First-principles data

| Crystal | Space group | Theory | Result |
|---|---|---|---|
| RaSrMgP2 | Cmc21, #36 | r²SCAN+rVV10 | EFG tensor eigenvalue Vzz for Mg -0.91 ×10²¹ V/m²; quadrupole asymmetry parameter for magnesium 0.59; absolute value of eQV_zz/h at the magnesium nucleus 4.37 MHz; Mg NQR frequency ν_NQR (highest line) 1.24 MHz |
| FrTcO4 | I41/amd, #141 | DFT-r2SCAN | EFG tensor eigenvalue Vzz for Fr -15.1 ×10²¹ V/m²; quadrupole asymmetry parameter for francium 0.00; EFG tensor eigenvalue Vzz for Tc 0.83 ×10²¹ V/m²; quadrupole asymmetry parameter for technetium 0.00; absolute value of eQV_zz/h at the technetium nucleus 2.59 MHz; Tc NQR frequency ν_NQR (highest line) 0.432 MHz |
| MnPd4Zn | C2/m, #12 | DFT-r2SCAN | EFG tensor eigenvalue Vzz for Mn -0.57 ×10²¹ V/m²; quadrupole asymmetry parameter for manganese 0.18; absolute value of eQV_zz/h at the manganese nucleus 4.56 MHz; Mn NQR frequency ν_NQR (highest line) 1.36 MHz; EFG tensor eigenvalue Vzz for Zn -0.96 ×10²¹ V/m²; quadrupole asymmetry parameter for zinc 0.98 |
| Pd2SnBi | Pmmn, #59 | DFT-r2SCAN | EFG tensor eigenvalue Vzz for Bi 4.61 ×10²¹ V/m²; quadrupole asymmetry parameter for bismuth 0.84; absolute value of eQV_zz/h at the bismuth nucleus 47.0 MHz; Bi NQR frequency ν_NQR (highest line) 7.37 MHz |
| Hf3GeN2 | P63/mmc, #194 | DFT-r2SCAN | EFG tensor eigenvalue Vzz for Ge -17.7 ×10²¹ V/m²; quadrupole asymmetry parameter for germanium 0.00; absolute value of eQV_zz/h at the germanium nucleus 84.0 MHz; Ge NQR frequency ν_NQR (highest line) 14.0 MHz; EFG tensor eigenvalue Vzz for N -0.21 ×10²¹ V/m²; quadrupole asymmetry parameter for nitrogen 0.00 |
| Ba4P2O | Cmce, #64 | r²SCAN+rVV10 | EFG tensor eigenvalue Vzz for P -2.40 ×10²¹ V/m²; quadrupole asymmetry parameter for phosphorus 0.23; EFG tensor eigenvalue Vzz for O 4.26 ×10²¹ V/m²; quadrupole asymmetry parameter for oxygen 0.05; absolute value of eQV_zz/h at the oxygen nucleus 2.64 MHz; O NQR frequency ν_NQR (highest line) 0.791 MHz |
| Sc6AuP2Se3 | C2/m | DFT-r2SCAN | EFG tensor eigenvalue Vzz for P 0.29 ×10²¹ V/m²; quadrupole asymmetry parameter for phosphorus 0.67 |
| YMgBi2 | P4/nmm | r²SCAN+rVV10 | EFG tensor eigenvalue Vzz for Y -2.58 ×10²¹ V/m²; quadrupole asymmetry parameter for yttrium 0.00; EFG tensor eigenvalue Vzz for Mg 0.02 ×10²¹ V/m² |
| Sr2AlTe4 | P21/m, #11 | r²SCAN+rVV10 | EFG tensor eigenvalue Vzz for Al 2.10 ×10²¹ V/m²; quadrupole asymmetry parameter for aluminum 0.24; absolute value of eQV_zz/h at the aluminum nucleus 7.45 MHz; Al NQR frequency ν_NQR (highest line) 2.21 MHz |
| Ti6NiGa2 | P-62m, #189 | DFT-r2SCAN | EFG tensor eigenvalue Vzz for Ni 9.14 ×10²¹ V/m²; quadrupole asymmetry parameter for nickel 0.00; absolute value of eQV_zz/h at the nickel nucleus 35.8 MHz; Ni NQR frequency ν_NQR (highest line) 17.9 MHz; EFG tensor eigenvalue Vzz for Ga 10.1 ×10²¹ V/m²; quadrupole asymmetry parameter for gallium 0.04 |
| Fe14RhIr | P4/mmm, #123 | DFT-r2SCAN | EFG tensor eigenvalue Vzz for Rh 0.38 ×10²¹ V/m²; quadrupole asymmetry parameter for rhodium 0.00 |
| Na2Co2B12O21 | C2/c, #15 | r²SCAN+U | EFG tensor eigenvalue Vzz for Na -0.79 ×10²¹ V/m²; quadrupole asymmetry parameter for sodium 0.57; absolute value of eQV_zz/h at the sodium nucleus 1.98 MHz; Na NQR frequency ν_NQR (highest line) 1.04 MHz; EFG tensor eigenvalue Vzz for Co 12.2 ×10²¹ V/m²; quadrupole asymmetry parameter for cobalt 0.15 |
| La3Y2Ge3 | P63/mcm, #193 | DFT-r2SCAN | EFG tensor eigenvalue Vzz for La -12.8 ×10²¹ V/m²; quadrupole asymmetry parameter for lanthanum 0.19; absolute value of eQV_zz/h at the lanthanum nucleus 63.9 MHz; La NQR frequency ν_NQR (highest line) 13.7 MHz; EFG tensor eigenvalue Vzz for Y 0.26 ×10²¹ V/m²; quadrupole asymmetry parameter for yttrium 0.00 |
| potassium nickel(IV) periodate (KNiIO6) | P312, #149 | DFT-r2SCAN | EFG tensor eigenvalue Vzz for K -3.17 ×10²¹ V/m²; quadrupole asymmetry parameter for potassium 0.00; absolute value of eQV_zz/h at the potassium nucleus 4.62 MHz; K NQR frequency ν_NQR (highest line) 2.31 MHz; EFG tensor eigenvalue Vzz for Ni 1.50 ×10²¹ V/m²; quadrupole asymmetry parameter for nickel 0.00 |
| Ta5NbSn2 | P-4m2, #115 | DFT-r2SCAN | EFG tensor eigenvalue Vzz for Nb 4.11 ×10²¹ V/m²; quadrupole asymmetry parameter for niobium 0.00; absolute value of eQV_zz/h at the niobium nucleus 31.8 MHz; Nb NQR frequency ν_NQR (highest line) 5.30 MHz; EFG tensor eigenvalue Vzz for Sn -1.04 ×10²¹ V/m²; quadrupole asymmetry parameter for tin 0.09 |
| DyPS4 | I41/acd, #142 | DFT-r2SCAN | EFG tensor eigenvalue Vzz for P 0.46 ×10²¹ V/m²; quadrupole asymmetry parameter for phosphorus 0.67 |
| NaMgMn2O4 | P-1, #2 | r²SCAN+U | EFG tensor eigenvalue Vzz for Na -0.71 ×10²¹ V/m²; quadrupole asymmetry parameter for sodium 0.63; absolute value of eQV_zz/h at the sodium nucleus 1.78 MHz; Na NQR frequency ν_NQR (highest line) 0.949 MHz; EFG tensor eigenvalue Vzz for Mg 1.33 ×10²¹ V/m²; quadrupole asymmetry parameter for magnesium 0.83 |
| Tl2BaThI8 | P2/m | r²SCAN+rVV10 | EFG tensor eigenvalue Vzz for Th -12.0 ×10²¹ V/m²; quadrupole asymmetry parameter for thorium 0.08; absolute value of eQV_zz/h at the thorium nucleus 900 MHz; Th NQR frequency ν_NQR (highest line) 270 MHz |
| LaGa4Al | Cmcm, #63 | DFT-r2SCAN | EFG tensor eigenvalue Vzz for La 3.07 ×10²¹ V/m²; quadrupole asymmetry parameter for lanthanum 0.37; absolute value of eQV_zz/h at the lanthanum nucleus 15.3 MHz; La NQR frequency ν_NQR (highest line) 3.23 MHz; EFG tensor eigenvalue Vzz for Al -0.78 ×10²¹ V/m²; quadrupole asymmetry parameter for aluminum 0.41 |
| YPd2F11 | I4/mcm | DFT-r2SCAN | EFG tensor eigenvalue Vzz for Y 4.45 ×10²¹ V/m²; quadrupole asymmetry parameter for yttrium 0.00 |
| calcium hexafluoroplumbate (CaPbF6) | Fm-3m, #225 | DFT-r2SCAN | EFG tensor eigenvalue Vzz for Ca 0.00 ×10²¹ V/m²; EFG tensor eigenvalue Vzz for Pb 0.00 ×10²¹ V/m²; EFG tensor eigenvalue Vzz for F 14.3 ×10²¹ V/m²; quadrupole asymmetry parameter for fluorine 0.00 |
| Cs4K2CuSi2O8 | P42/mnm, #136 | r²SCAN+U | EFG tensor eigenvalue Vzz for Si 2.57 ×10²¹ V/m²; quadrupole asymmetry parameter for silicon 0.28 |
| Rb2MgMnCl6 | R-3m | r²SCAN+U+rVV10 | EFG tensor eigenvalue Vzz for Mg -0.053 ×10²¹ V/m²; quadrupole asymmetry parameter for magnesium 0.04; absolute value of eQV_zz/h at the magnesium nucleus 0.253 MHz; Mg NQR frequency ν_NQR (highest line) 0.076 MHz |
| Sc2ZrTe4 | C2/m | r²SCAN+rVV10 | EFG tensor eigenvalue Vzz for Sc -2.27 ×10²¹ V/m²; quadrupole asymmetry parameter for scandium 0.01; absolute value of eQV_zz/h at the scandium nucleus 12.1 MHz; Sc NQR frequency ν_NQR (highest line) 2.59 MHz; EFG tensor eigenvalue Vzz for Zr -8.47 ×10²¹ V/m²; quadrupole asymmetry parameter for zirconium 0.67 |
| FePd8Ga2 | C2/m, #12 | DFT-r2SCAN | EFG tensor eigenvalue Vzz for Fe -4.96 ×10²¹ V/m²; quadrupole asymmetry parameter for iron 0.49; EFG tensor eigenvalue Vzz for Ga -3.47 ×10²¹ V/m²; quadrupole asymmetry parameter for gallium 0.98; absolute value of eQV_zz/h at the gallium nucleus 14.3 MHz; Ga NQR frequency ν_NQR (highest line) 8.24 MHz |
| FrMnFeF6 | Imma | r²SCAN+U | EFG tensor eigenvalue Vzz for Fr 1.74 ×10²¹ V/m²; quadrupole asymmetry parameter for francium 0.67; EFG tensor eigenvalue Vzz for Mn -2.90 ×10²¹ V/m²; quadrupole asymmetry parameter for manganese 0.33; absolute value of eQV_zz/h at the manganese nucleus 23.2 MHz; Mn NQR frequency ν_NQR (highest line) 6.81 MHz |
| Ti2Cu2In | P4/mbm, #127 | DFT-r2SCAN | EFG tensor eigenvalue Vzz for Ti 4.58 ×10²¹ V/m²; quadrupole asymmetry parameter for titanium 0.08; absolute value of eQV_zz/h at the titanium nucleus 27.4 MHz; Ti NQR frequency ν_NQR (highest line) 5.86 MHz; EFG tensor eigenvalue Vzz for Cu 2.57 ×10²¹ V/m²; quadrupole asymmetry parameter for copper 0.18 |
| K4PoSe | P4/mmm, #123 | r²SCAN+rVV10 | EFG tensor eigenvalue Vzz for K -0.49 ×10²¹ V/m²; quadrupole asymmetry parameter for potassium 0.93; absolute value of eQV_zz/h at the potassium nucleus 0.717 MHz; K NQR frequency ν_NQR (highest line) 0.406 MHz; EFG tensor eigenvalue Vzz for Po 8.03 ×10²¹ V/m²; quadrupole asymmetry parameter for polonium 0.00 |
| Pr2Ni2I | Cmcm, #63 | r²SCAN+rVV10 | EFG tensor eigenvalue Vzz for Ni 2.00 ×10²¹ V/m²; quadrupole asymmetry parameter for nickel 0.26; absolute value of eQV_zz/h at the nickel nucleus 7.85 MHz; Ni NQR frequency ν_NQR (highest line) 3.97 MHz; EFG tensor eigenvalue Vzz for I 12.8 ×10²¹ V/m²; quadrupole asymmetry parameter for iodine 0.09 |
| Li5SbO5 | C2/m | DFT-r2SCAN | EFG tensor eigenvalue Vzz for Sb 16.3 ×10²¹ V/m²; quadrupole asymmetry parameter for antimony 0.10; absolute value of eQV_zz/h at the antimony nucleus 214 MHz; Sb NQR frequency ν_NQR (highest line) 64.0 MHz |
| Th2H2TeS2 | R-3m, #166 | r²SCAN+rVV10 | EFG tensor eigenvalue Vzz for Th 30.2 ×10²¹ V/m²; quadrupole asymmetry parameter for thorium 0.00; absolute value of eQV_zz/h at the thorium nucleus 2271 MHz; Th NQR frequency ν_NQR (highest line) 681 MHz; EFG tensor eigenvalue Vzz for H -0.44 ×10²¹ V/m²; quadrupole asymmetry parameter for hydrogen 0.00 |
| Mg2SnF6 | P-31m, #162 | DFT-r2SCAN | EFG tensor eigenvalue Vzz for F -3.87 ×10²¹ V/m²; quadrupole asymmetry parameter for fluorine 0.51 |